Simulation summary

1. Sc2O2Te [P-3m1, No. 164]: hybrid DFT (HSE06) (remark: doubtful: it includes the strain energy of another functional's geometry) E_form -2.88 eV per atom
2. TaW2CN2 [Amm2, No. 38]: PET-OMAD-S (machine-learned potential) E_form -0.52 eV per atom
3. PtGeTe [Pmn21, No. 31]: r²SCAN+SOC E_form -0.44 eV per atom
4. V4C2SSe [P-6m2, No. 187]: DFT (PBEsol) E_form -0.76 eV per atom
5. Sc-Hf-Ti-In compound Sc4HfTiIn6 [I4/mmm, No. 139]: WC (remark: doubtful: it includes the strain energy of another functional's geometry) E_form -0.38 eV per atom
6. alpha-germanium telluride: r²SCAN+rVV10 E_form -0.04 eV per atom [lab value: formation enthalpy -7.8 kcal/mol (298 K)]
7. Ti-Rh compound Ti2Rh [I4/mmm, No. 139]: DFT-LDA E_form -0.65 eV per atom
8. nickel tungsten selenide NiWSe4 [P2/c, No. 13]: DFT-LDA (remark: doubtful: it includes the strain energy of another functional's geometry) E_form -0.23 eV per atom
9. ZrHfSe4 [C2/m]: DFT (r2SCAN) (remark: doubtful: it includes the strain energy of another functional's geometry) E_form -1.56 eV per atom
10. BaSrLa2Au4Sn4 [C2/m, No. 12]: optB86b-vdW (remark: doubtful: it includes the strain energy of another functional's geometry) E_form -0.81 eV per atom
11. Ba-Li-Sn compound BaLiSn [P63/mmc, No. 194]: vdW-DF-C09 E_form -0.57 eV per atom
12. Ca2AsP3N8 [P1, No. 1]: DFT (r2SCAN) E_form -0.75 eV per atom
13. V-Ir-Al-In compound V4Ir6AlIn [I4/mmm, No. 139]: hybrid DFT (HSE06) E_form -0.58 eV per atom
14. SnPt3S4Se2Te2 [P1]: rVV10 E_form -0.38 eV per atom
15. Sc-Zr-Ag compound Sc2Zr2Ag [I4/mmm, No. 139]: DFT (r2SCAN) E_form -0.10 eV per atom
16. Al-Sc-Ru compound AlSc3Ru2 [P4/mmm, No. 123]: AM05 E_form -0.53 eV per atom
17. Mg-Ni-In compound Mg2Ni3In [R-3m, No. 166]: mBEEF (remark: doubtful: it includes the strain energy of another functional's geometry) E_form -0.20 eV per atom
18. Mg-In compound MgIn2 [P-62m, No. 189]: OFR2 (remark: doubtful: it includes the strain energy of another functional's geometry) E_form -0.03 eV per atom
19. hafnium cobalt phosphide Hf2CoP [Amm2, No. 38]: DFT (PBEsol) E_form -0.97 eV per atom
20. scandium hafnium phosphide ScHfP2 [I41/amd, No. 141]: r²SCAN+SOC E_form -1.58 eV per atom
21. Ca-Au-Zn compound Ca2AuZn6 [P-3m1, No. 164]: hybrid DFT (HSE06) E_form -0.29 eV per atom
22. Mg-Ir-Zn-Ga compound MgIr2ZnGa2 [P-3m1, No. 164]: BEEF-vdW E_form -0.33 eV per atom
23. barium nickel zinc fluoride BaNiZnF6 [P312, No. 149]: DFT (r2SCAN) E_form -3.01 eV per atom
24. Ir-Ru compound IrRu [Pm-3m, No. 221]: vdW-DF2 (remark: doubtful) E_form 0.49 eV per atom
25. Ni-Nb-Al compound NiNbAl2 [P4/mmm, No. 123]: DFT (r2SCAN) E_form -0.45 eV per atom
26. WMo2S2Se4 [Cm, No. 8]: rVV10 E_form -0.68 eV per atom
27. titanium indium nitride Ti6In2N [P4/mmm, No. 123]: DFT (PBEsol) E_form -0.62 eV per atom
28. calcium hafnium lead oxide Ca3Hf2PbO9 [P-3m1, No. 164]: DFT (r2SCAN) E_form -2.88 eV per atom
29. strontium titanium carbide SrTi2C2 [I4/mmm, No. 139]: MACE-MPA-0 (machine-learned potential) E_form -0.19 eV per atom
30. Zn3Ga3SbAs2S3 [Cm]: DFT (PBEsol) E_form -0.47 eV per atom
31. Na2SnGeCl6 [R3, No. 146]: vdW-DF E_form -1.59 eV per atom
32. barium oxide BaO3 [Aea2, No. 41]: SevenNet-0+D3(BJ) (machine-learned potential) E_form -1.48 eV per atom